With r²SCAN+rVV10, we obtain for hexagonal BaCuSb (barium copper antimonide) (P63/mmc, hexagonal) a modulus of the copper nuclear quadrupole coupling e²Qq/h of 48.2 MHz, a highest Cu NQR frequency of 24.1 MHz, an antimony electric field gradient (V_zz) of -9.50 ×10²¹ V/m², a Sb-site field-gradient asymmetry parameter of 0.00, a modulus of the antimony nuclear quadrupole coupling e²Qq/h of 125 MHz and a highest Sb NQR frequency of 37.4 MHz.
Calculations on tetragonal intermetallic Mg5Ag2In (I4/mcm, tetragonal) with r²SCAN yield a L* value of 94, a color coordinate a* of 0.00, a CIELAB b* of 0.00 and a chroma C* of 0.00.
Calculations on monoclinic intermetallic Sr2RhAg (P21/m, monoclinic) with r²SCAN yield a L* value of 76, a color coordinate a* of 0.00, a CIELAB b* of 2 and a chroma C* of 2.
With r²SCAN, we obtain for tetragonal intermetallic MgRh14Ir (P4/mmm, tetragonal) a free-carrier plasma energy without interband screening of 6.06 eV, a minimum unscreened ħω_p over polarizations of 5.61 eV, a lowest plasmon energy of 8.85 eV, a −ε′/ε″ (633 nm) of 1.3, a solar absorptance of an opaque sample of 17 % and a light transmittance τ_v of a 10 nm layer of 12 %.
Calculations on Ti2MoSn (P4/mmm) with r²SCAN yield a per-atom electron population of the occupied Ti(3d) states of 2.9, a band center ε_3d − E_F of occupied Ti states of -1.81 eV, a per-atom electron population of the occupied Mo(4d) states of 5.5, a band center ε_4d − E_F of occupied Mo states of -1.99 eV, a per-atom electron population of the occupied Sn(5s) states of 1.3 and a band center ε_5s − E_F of occupied Sn states of -8.42 eV.
Calculations on cubic ZrTi3N4 (zirconium titanium nitride) (Pm-3m, cubic) with r²SCAN yield an absorptive part of the interband relative permittivity at 0.5 eV of 22, an absorptive part of the interband relative permittivity at 0.75 eV of 5.5, an absorptive part of the interband relative permittivity at 1 eV of 3.6, an absorptive part of the interband relative permittivity at 1.25 eV of 2.9, an absorptive part of the interband relative permittivity at 1.5 eV of 1.4 and an absorptive part of the interband relative permittivity at 2 eV of 1.3.
Calculations on monoclinic CuP4Se3Cl (P21/c, monoclinic) with r²SCAN+rVV10 yield a NN P–P separation of 2.21 Å, a d_NN(Cu–P) of 2.22 Å, a d_NN(P–Se) of 2.24 Å and a d_NN(Cu–Cl) of 2.28 Å.
Calculations on orthorhombic CuMnTiS4 (copper manganese titanium sulfide) (Imma, orthorhombic) with r²SCAN yield a Cu-3d N(E_F) per eV per Cu atom of 0.13, a Mn-3d N(E_F) per eV per Mn atom of 0.35, a Ti-3d N(E_F) per eV per Ti atom of 0.52 and a S-3p N(E_F) per eV per S atom of 0.19.
With r²SCAN, we obtain for hexagonal LiLa3GeS7 (P63, hexagonal) an average Bader volume of Li of 3.5 Å3, an average Bader volume of La of 20.8 Å3, an average Bader volume of Ge of 12.1 Å3 and an average Bader volume of S of 28.0 Å3.
Calculations on hexagonal BaAlSi (barium aluminum silicide) (P63/mmc, hexagonal) with r²SCAN yield a bulk modulus B of 52 GPa.
With r²SCAN, we obtain for tetragonal Sc3RhO (scandium rhodium oxide) (I4/mcm, tetragonal) a crystallographic density D_x of 5.24 g/cm^3.
With r²SCAN+rVV10, we obtain for monoclinic Cr2TiO8 (chromium titanium oxide) (C2/c, monoclinic) an E_form of -2.07 eV per atom.
Calculations on TiVSb (I4/mmm) with r²SCAN yield an E_form of -0.42 eV per atom.
With r²SCAN+U, we obtain for V4O3F9 (P1) an E_form of -2.96 eV per atom.
With r²SCAN, we obtain for orthorhombic intermetallic FeNi2Zn (Cmmm, orthorhombic) an average Bader volume of Fe of 11.0 Å3, an average Bader volume of Ni of 12.1 Å3 and an average Bader volume of Zn of 11.0 Å3.
Calculations on rhombohedral Sc8AsP3Se4 (R-3m, rhombohedral) with r²SCAN yield a per-atom electron population of the occupied Sc(3d) states of 1.9, a band center ε_3d − E_F of occupied Sc states of -3.29 eV, a per-atom electron population of the occupied As(4s) states of 1.6, a band center ε_4s − E_F of occupied As states of -11.67 eV, a per-atom electron population of the occupied As(4p) states of 4.1 and a band center ε_4p − E_F of occupied As states of -3.45 eV.